DFT results

We ran a learned potential, which relaxed it where DFT didn't on hexagonal Be3 Ni1 Si2 Ti3 [P-62m, #189] and found that its volume after relaxation with a machine-learning potential only is 12.31 Å^3/atom, its MLIP formation energy of the MLIP-relaxed structure is -0.490 eV per atom and its MLIP E_hull (MLIP-relaxed structure) is 60 meV/atom.

When tetragonal Li8 O3 [I4/mmm, #139] is calculated with the learned potential PET-MAD, at its own relaxed structure and not DFT's, the volume after relaxation with a machine-learning potential only is 9.73 Å^3/atom, the MLIP formation energy of the MLIP-relaxed structure is -1.488 eV per atom and the MLIP E_hull (MLIP-relaxed structure) is 146 meV/atom.

We ran a learned potential, which relaxed it where DFT didn't on triclinic B6 Nb3 Ni2 Rh4 [P1, #1] and found that its volume after relaxation with a machine-learning potential only is 10.61 Å^3/atom, its MLIP formation energy of the MLIP-relaxed structure is -0.531 eV per atom and its MLIP E_hull (MLIP-relaxed structure) is 47 meV/atom.

When rhombohedral Hg11 Sr3 Te2 [R-3m, #166] is calculated with a learned potential, which relaxed it where DFT didn't, the volume after relaxation with a machine-learning potential only is 27.26 Å^3/atom, the MLIP formation energy of the MLIP-relaxed structure is -0.605 eV per atom and the MLIP E_hull (MLIP-relaxed structure) is 45 meV/atom.

We ran a learned potential, which relaxed it where DFT didn't on hexagonal Al3 Be1 Mg3 Si2 [P-62m, #189] and found that its volume after relaxation with a machine-learning potential only is 16.61 Å^3/atom, its MLIP formation energy of the MLIP-relaxed structure is -0.043 eV per atom and its MLIP E_hull (MLIP-relaxed structure) is 59 meV/atom.

We ran a learned potential, which relaxed it where DFT didn't on rhombohedral Li2 P3 Ti2 [R-3m, #166] and found that its volume after relaxation with a machine-learning potential only is 15.14 Å^3/atom, its MLIP formation energy of the MLIP-relaxed structure is -0.925 eV per atom and its MLIP E_hull (MLIP-relaxed structure) is 87 meV/atom.

When cubic Be1 Ni1 Ru1 Si1 [F-43m, #216] is calculated with a learned potential, which relaxed it where DFT didn't, the volume after relaxation with a machine-learning potential only is 10.63 Å^3/atom, the MLIP formation energy of the MLIP-relaxed structure is -0.541 eV per atom and the MLIP E_hull (MLIP-relaxed structure) is 22 meV/atom.

We ran a learned potential, which relaxed it where DFT didn't on rhombohedral Ag1 O3 Pb1 [R3c, #161] and found that its volume after relaxation with a machine-learning potential only is 13.30 Å^3/atom, its MLIP formation energy of the MLIP-relaxed structure is -0.439 eV per atom and its MLIP E_hull (MLIP-relaxed structure) is 167 meV/atom.

We ran a learned potential, which relaxed it where DFT didn't on IrAlSi [F-43m] and found that its volume after relaxation with a machine-learning potential only is 15.72 Å^3/atom, its MLIP formation energy of the MLIP-relaxed structure is -0.594 eV per atom and its MLIP E_hull (MLIP-relaxed structure) is 96 meV/atom.

When tetragonal Cu1 Ge1 Y1 [P4/nmm, #129] is calculated with a learned potential, which relaxed it where DFT didn't, the volume after relaxation with a machine-learning potential only is 18.69 Å^3/atom, the MLIP formation energy of the MLIP-relaxed structure is -0.729 eV per atom and the MLIP E_hull (MLIP-relaxed structure) is 34 meV/atom.

When hexagonal Co1 Ge1 Tc4 [P-6, #174] is calculated with a learned potential, which relaxed it where DFT didn't, the volume after relaxation with a machine-learning potential only is 13.54 Å^3/atom, the MLIP formation energy of the MLIP-relaxed structure is 0.026 eV per atom and the MLIP E_hull (MLIP-relaxed structure) is 114 meV/atom.

When orthorhombic Ga1 Nb4 Sc2 Si3 [Amm2, #38] is calculated with a learned potential, which relaxed it where DFT didn't, the volume after relaxation with a machine-learning potential only is 16.70 Å^3/atom, the MLIP formation energy of the MLIP-relaxed structure is -0.628 eV per atom and the MLIP E_hull (MLIP-relaxed structure) is 92 meV/atom.

We ran a learned potential, which relaxed it where DFT didn't on Ca2NiGe [Amm2] and found that its volume after relaxation with a machine-learning potential only is 24.01 Å^3/atom, its MLIP formation energy of the MLIP-relaxed structure is -0.411 eV per atom and its MLIP E_hull (MLIP-relaxed structure) is 98 meV/atom.

We ran a learned potential, which relaxed it where DFT didn't on orthorhombic Ca3 Ge4 Li4 [Immm, #71] and found that its volume after relaxation with a machine-learning potential only is 20.43 Å^3/atom, its MLIP formation energy of the MLIP-relaxed structure is -0.467 eV per atom and its MLIP E_hull (MLIP-relaxed structure) is 66 meV/atom.

We ran a learned potential, which relaxed it where DFT didn't on trigonal B1 Na1 S2 Ti2 [P-3m1, #164] and found that its volume after relaxation with a machine-learning potential only is 15.18 Å^3/atom, its MLIP formation energy of the MLIP-relaxed structure is -1.174 eV per atom and its MLIP E_hull (MLIP-relaxed structure) is 216 meV/atom.